We ran r2SCAN with semicore states on an O atom (bonded to 1 In, 1 Ga and 1 Zn at 1.84 to 2.17 Å) in a-In–Ga–Zn–O with cation ratio In:Ga:Zn = 2:2:1 (no defects, quench #1) (remark: such values missed their lab check; a learned potential made the glass) and found that its quadrupole coupling C_Q of ¹⁷O is 4.27 MHz.

We ran HISS + one-dimensional multiphonon theory with HSE06 coupling on interstitial Mo in 4H-SiC [P63mc] (net spin 3 μB at charge +3 and 2 μB at charge +2) (remark: the spin is unsure; the repulsion is overstated; such values missed their lab check badly, and real capture can be far faster) and found that its direct multiphonon capture cross-section at 300 K (hole capture at charge +2) is 9.5e-21 cm².